Simulation summary

TaRuP (space group Pnma) (r2SCAN structure, axes b < a < c) was studied in r²SCAN + spin-orbit coupling, where its Sharvin conductance per unit area through the (111) plane equals 0.190 ×10¹⁵ S/m².
Within PBE0-D3(BJ)/SMD//B3LYP-D4 with 12 explicit outer waters, the aqueous equilibrium [Ru(NH2OH)(H2O)5]²⁺ ⇌ [Ru(NH2OH)(OH)(H2O)4]⁺ + H⁺ (ligand, in any protonation state: hydroxylamine) (remark: the same calculation in ωB97M-V/SMD missed its lab check; the method's mean absolute error on like measurements is 2.2 log units) is found to have a pK_a at 25 °C of 5.3.